First-principles data

3R-molybdenum disulfide (R3m), Ag-for-Mo substitution (AgMo) by r2SCAN+rVV10 -> nearest-neighbour Ag–S distance, charge state +1 2.43 Å, Δr(Ag) from the lattice site, q = +1 0.37 Å